DFT results

a mean-field microkinetic model on rev-vdW-DF2 (worse than guessing on published processes) predicts that thermal ALD of Mo on Mo(110) from MoO2(acac)2, then (CH3)2NNH2 (doses: 10 Pa for 2 s then 100 Pa for 10 s, with 5 s purges, acac: acetylacetonate) (remark: this model missed its lab check; the model has no sink for the precursor's carbon, so any that stays limits growth; no growth of Mo, with solid C favoured; that may be false, as this functional puts deposition too far uphill) has a net number of Mo atoms deposited per unit area per cycle at 200 °C of 0.00 atoms/nm², a net number of Mo atoms deposited per unit area per cycle at 300 °C of 0.00 atoms/nm² and a net number of Mo atoms deposited per unit area per cycle at 400 °C of 0.00 atoms/nm².
r2SCAN predicts that O-deficient site (V_O) with 2 F added, close to the a-Al2O3/a-InGaZn4O7 interface (a-Al2O3 side of interface 1, d = 0.7 Å) (remark: one site in one model; includes a wider rearrangement of the stack; a lower structure may be missing; not checked against measurements) has a BE (positive if bound) vs. 2 separate interstitial F 3.7 Å into a-Al2O3, EF set at the a-InGaZn4O7 VBM of 1.95 eV, a binding energy relative to 2 separated F interstitials 3.7 Å deep in amorphous Al2O3 (positive for binding), with the Fermi level at the a-InGaZn4O7 midgap of 1.95 eV and a F binding energy, positive when bound, referenced to 2 separate F_i 3.7 Å into a-Al2O3, EF at the CBM of a-InGaZn4O7 of 1.95 eV.
HSE06 gives one F atom replacing one O atom in a-In2O3 (on the site of a host O formerly bound to In (2.06 Å), In (2.13 Å), In (2.21 Å) and In (2.44 Å)) (remark: a learned potential made the glass; not checked against measurements; one site in one model; the ion has left its site, so it's more like an interstitial near a neutral vacancy; includes a lasting rearrangement of the glass) a charge-state transition level (+/−) under the CBM of -1.35 eV.
r2SCAN+rVV10 predicts that the reaction O-[C4H12NSi]* + Zr(NMe2)4 → O-Zr(NMe2)3* + [C4H12NSi]NMe2 (Zr(NMe2)4 = tetrakis(dimethylamido)zirconium) at a full inhibitor layer of bis(dimethylamino)dimethylsilane (bound by SiMe2(NMe2)2 + H* → SiC4H12N* + C2H7N; 2.1 per nm²) on amorphous SiO2 surface bearing 4.1 OH groups per nm² (1.45 nm² periodic slab model) (remark: not checked against measurements; an unconfirmed saddle; one patch of a glass that a learned potential made; the slab has a lower form) has an energy of the transition state with respect to the separated reactants of 1.12 eV and an activation barrier relative to the adsorbed state of 1.85 eV.
HSE06 on r2SCAN geometries (VASP) predicts that Ga substituting for Ge at the (111) coherent twin boundary in Ge (Fd-3m, cubic) (q = -1, with respect to the same defect in the bulk) (remark: not checked against measurements) has a segregation energy in a hexagonally stacked layer 1.2 Å from the fault centre of 0.010 eV, a segregation energy in a cubic-stacked layer 2.1 Å from the fault centre of 0.016 eV and a segregation energy in a cubic-stacked layer 4.5 Å from the fault centre of 0.001 eV.
HISS predicts that one N atom replacing one O atom in a-InGaZnO4 (O site, bond lengths before defect formation: 1.89 Å to Ga, 1.95 Å to Zn, 2.12 Å to In, εF at CBM, vs. ½N2 and ½O2) (remark: a learned potential made the glass; not checked against measurements, and a related check on crystals missed; one site in one model) has a charged-state formation energy (q = -1) of 3.62 eV.
HSE06-D3(BJ)//r2SCAN+rVV10 gives the reaction SiHCl(g) → SiHCl* (addition to dangling bonds; the Si atom bridges the two sites) at two neighbouring top atoms (bare Si and bare Si) on otherwise H-covered 4H-SiC(0001) (0.98 nm² cell) (remark: not checked against measurements; its electronic state is in doubt) an E(product) − E(separated reactants) of -4.16 eV.
PBEsol predicts that the band of the N-C stretch of CH3 bonded to N (mixed with the C-C stretch of CH3 bonded to C; the lower in wavenumber of 2 such; 3 modes per cell) at the reacting site after the step O-H* + Hf(NEtMe)4 → O-Hf(NEtMe)3* + HNEtMe on Si(100)-(2×1):H,OH (one of each per dimer, OH at the same end of every dimer in a row) (slab model with a cell area of 1.2 nm²) (remark: the product may have lower forms) has a ⟨d⟩ of the stretching bonds of 1.451 Å.
r2SCAN predicts that Si at the (221)[1-10] Σ9 STGB of fcc Rh (solute coverage 1.15 atoms/nm²) (remark: this method missed its lab check) has an E_seg at the most stable site (reference: most stable site in bulk Rh, negative = bound) of -0.55 eV.
ωB97X-D3(BJ) predicts that gaseous ReO3H⁺ (doublet, rearranged, cation of: hydridotrioxorhenium) has a ZPE of 0.526 eV, a harmonic wavenumber of the lowest-frequency vibration of 148 1/cm and a highest normal-mode frequency (harmonic) of 3781 1/cm.
r2SCAN+rVV10 gives the reaction O-H* + O-Co(C5H5)* → (O)2Co* + CpH (later ligand exchange; following O-H* + CoCp2 → O-Co(C5H5)* + CpH; the grafted Co is bonded to one O and two OH of the surface) on hydroxyl-covered α-Al2O3(0001) surface bearing 15.3 bridging OH groups nm⁻² (1.37 nm² simulation cell) (remark: not checked against measurements; the reference surface isn't in its lowest form; the surface rearranged as it relaxed) a ΔE_des of the gaseous product of 1.75 eV.
PBE0-D3(BJ)//ωB97X-D3(BJ) gives the H⁻ + CHF2CF2OCHCF3⁺ ion-pair channel of gas-phase CF3CH2OCF2CHF2 under electron impact (parent molecule: 1,1,2,2-tetrafluoroethyl 2,2,2-trifluoroethyl ether) (remark: not checked against measurements) a thermochemical onset at 0 K of 11.91 eV.
HSE06-D3(BJ)//r2SCAN+rVV10 gives the reaction MoCl5 → MoCl4* + Cl* on bare noncrystalline HfO2 (1.19 nm² periodic slab model) (remark: not checked against measurements; one patch of a glass that a learned potential made) a ΔEr for forming the adsorbed products from the non-interacting reactants, with the surface annealed of -4.25 eV.
harmonic transition-state theory on rev-vdW-DF2 gives SiH2CH2CHCH2* → CH2CHCH2* + SiH2* on Ni-terminated δ-Ni2Si(100) (b < a < c) (remark: this method missed its lab check on barriers) a log10 kf(200 °C) in s⁻¹ of 1.8, a log10 kf(300 °C) in s⁻¹ of 3.8, a log10 kf(400 °C) in s⁻¹ of 5.3 and a log10 of the reverse reaction rate per site in s⁻¹ at unit coverages and 300 °C of 6.4.
LAK on r2SCAN geometries predicts that an O atom (bonded to 1 Ga and 2 Zn; to 2 Ga and 2 Zn without the defect; 3.70 Å from the defect) at interstitial H (charge -1; as a hydroxyl; nearest metals Ga at 2.3 Å, Zn at 2.3 Å, Zn at 2.4 Å, Zn at 2.6 Å and Zn at 2.7 Å) in amorphous Ga-Zn-O with Ga:Zn = 1:2 (remark: such values missed their lab check; a learned potential made the glass; metals trap two of the electrons, and in HSE06 such forms are almost never as stable as charge +1; includes a lasting rearrangement of the glass) has a ¹⁷O C_Q of 3.03 MHz.
r2SCAN gives NaCl-type LuS (relaxed using the r2SCAN functional) a ⟨vF⟩ of 10.4 ×10⁵ m/s.
ωB97X-D3(BJ) gives gaseous Mo(NtBu)2F2 (name: bis(tert-butylimido)difluoromolybdenum) a Mo–N interatomic distance (central atom to ligand) of 1.708 Å, a Mo–F interatomic distance (central atom to ligand) of 1.877 Å, a F-Mo-F bond angle of 115 degrees, a F-Mo-N bond angle of 108 degrees and a N-Mo-N bond angle of 110 degrees.
r2SCAN+rVV10 predicts that a shorted capacitor of wurtzite GaN (0001) between Hf-ended HfN(111) electrodes (8 cation planes thick, rock-salt HfN strained to fit the film, single domain, at the interface that the polarization points toward) (remark: not checked against measurements; an interface reacted; the film reconstructed here) has an area-normalised count of contacts from film nitrogen to electrode hafnium of 34.2 per nm², a min. contact length (film N to electrode Hf) of 2.10 Å, a ⟨d⟩ of N(film)–Hf(electrode) contacts of 2.11 Å, an area-normalised count of contacts from film gallium to electrode hafnium of 34.2 per nm², a min. contact length (film Ga to electrode Hf) of 3.46 Å and a ⟨d⟩ of Ga(film)–Hf(electrode) contacts of 3.47 Å.
r2SCAN predicts that Cd on Ta's site at the top of the slip by 1/2[1-11] on (110) in Ta (Im-3m) has a Bader charge on Cd at the site closest to the fault plane of -0.70 e, a d_min(Cd–X) at the site nearest the fault plane, X = any neighboring atom of 2.894 Å, a QTAIM charge of Cd at a site remote from the fault of -0.72 e, a nearest-neighbor distance of Cd far from the fault of 2.936 Å and a relaxation volume far from the fault of 1.7 Å3.
LAK ΔSCF on r2SCAN geometries gives an O atom (neighbours Ga at 1.85 Å (which has 4 O), Ga at 1.88 Å (5 O), Zn at 2.02 Å (4 O)) in amorphous Ga-Zn oxide (Ga:Zn = 5:1) (defect-free, quenched sample 1) (remark: not checked against measurements; a learned potential made the glass) an O 1s binding energy relative to the average for oxygen in the defect-free film of -0.15 eV.
r2SCAN gives an O atom (bonded to 1 In and 2 Ga; 3.13 Å from the defect) at an O vacancy holding one H (charge +1; as H on metal; the missing O was bonded to 1 In and 2 Ga; nearest metals Zn at 2.0 Å, In at 2.3 Å, Ga at 2.7 Å, Ga at 3.1 Å and Ga at 3.4 Å) in amorphous oxide with a metal composition of In:Ga:Zn = 1:4:1 (remark: such values missed their lab check; a learned potential made the glass; includes a lasting rearrangement of the glass) a ¹⁷O C_Q of 3.78 MHz and an asymmetry ηQ of the quadrupole coupling tensor of 0.72.
r2SCAN+SOC predicts that C14 Os2Zr (relaxed using the r2SCAN functional) has a ρ₀λ product along a (constant mean free path approximation) of 26.3 ×10⁻¹⁶ Ω m², a c-axis ρ₀λ figure of merit in the constant-mean-free-path approximation of 13.4 ×10⁻¹⁶ Ω m² and a resistivity-mean free path product ρλ in the constant-λ approximation (from the orientationally averaged conductivity) of 19.9 ×10⁻¹⁶ Ω m².
LDA gives tetragonal (P42/nmc) ZrO2 with Y on 6.25% of the cation sites and compensating vacancies on 1.56% of the O sites (clamped to the polar phase's (111) plane at -2% biaxial strain, in its own lowest orientation, one quasi-random Zr30Y2O63 cell) (remark: not checked against measurements) a mean electronic dielectric constant of 5.52.
optB88-vdW//rev-vdW-DF2 predicts that Ta(CH3O)5* → Ta(CH3O)4* + CH3O* on Al-terminated Al3Ta(110) with 17.2 preadsorbed Al atoms/nm² (periodic surface cell of 1.86 square nanometres) (remark: the same calculation in rev-vdW-DF2 missed its lab check on clean surfaces' barriers; the barrier may be too high, as the path starts above the reactants' lowest state) has a reaction barrier measured from the adsorbed reactant of 0.78 eV and a TS energy vs. gas-phase reactant of -1.55 eV.
RPBE//rev-vdW-DF2 gives AlHCl2 on Ir(111) (remark: the same calculation in rev-vdW-DF2 missed its lab check; a bond is so stretched that an adsorbate may be little more than its pieces) a chemisorption or physisorption energy (negative if bound) of -2.15 eV and an E_form (ref. Al(s), HCl(g), H2(g)) of -3.77 eV.
ωB97M-V//ωB97X-D3(BJ) gives the gas-phase dissociation SiH2(PMe3) → SiH(PMe3) + H (remark: not checked against measurements) an energy required to break the bond at T = 0 K of 3.28 eV.
ωB97M-V//ωB97X-D3(BJ) gives the gas-phase dissociation Ti(NMe2) → Ti + NMe2 (remark: not checked against measurements; a ground state's spin is unsure) an energy required to break the bond at T = 0 K of 2.68 eV.
HSE06 on r2SCAN geometries predicts that a Zn atom (bonded to 5 O; 3.31 Å from the defect) at interstitial H (charge -1; as a hydroxyl; nearest metals Zn at 2.3 Å, In at 2.6 Å, Ga at 2.7 Å, In at 2.8 Å and Ga at 2.8 Å) in amorphous oxide with a metal composition of In:Ga:Zn = 1:1:4 (remark: such values missed their lab check; a learned potential made the glass; it may ionize in a larger cell; metals trap two of the electrons, and in HSE06 such forms are almost never as stable as charge +1) has a nuclear quadrupole coupling constant C_Q of ⁶⁷Zn of -17.2 MHz.
PBE0-D3(BJ)//ωB97X-D3(BJ) gives the reactant complex of the gas-phase ligand exchange PtF6 + AlCl3 → PtClF5 + AlCl2F (triplet) (remark: not checked against measurements; strong spin-orbit coupling is left out) a H − H(separated reactants) at 298 K of -225.1 kJ mol⁻¹.
r2SCAN+rVV10 predicts that the etch step (*N)2(*NH)SiF + H2O(g) → (*N)2SiF(OH)···*NH2 (H2O adding across the Si-N back bond (to *NH); biaxially strained by -4%) on β-Si3N4(0001) with 6.0 NH2 and 6.0 NH per nm² (1.38 nm² cell) (remark: not checked against measurements) has an energy change on adsorption of the intact reactant (negative if bound) of -0.46 eV and an energy change on forming the product from the separated reactants of 0.65 eV.
scalar-relativistic LDA predicts that an isolated pair of neutral Ne atoms (lowest electronic state found, classical scattering by the repulsive part of the potential, by centre-of-mass energy) (remark: the same calculation in r2SCAN missed its lab check on noble gases' repulsion below 80 eV) has a diffusion cross section at 100 eV of 2.00 Å², a diffusion cross section at 300 eV of 0.945 Å², a diffusion cross section at 1000 eV of 0.410 Å² and a diffusion cross section at 3000 eV of 0.158 Å².
ωB97M-V/SMD//B3LYP-D4 gives the cleavage of the Ti–O bond by H2SO4 in water for the Ti(OH)3-OTi(OH)3 cluster model of TiO2 (3 extra explicit H2O, [preassociated etchant] = 1 M, via initial coordination of the entering group to the metal) (remark: this method missed its lab check; in ωB97M-V/SMD it lies below a neighboring minimum, so is no barrier from that side; includes the metal's uptake of water; the metal may hold too few waters; forms with a further bridge, which can be much lower, were left out) a Gibbs free energy of TS2 (Ti–O bond cleavage) relative to the separated reactants at 25 °C of -16.2 kJ mol⁻¹.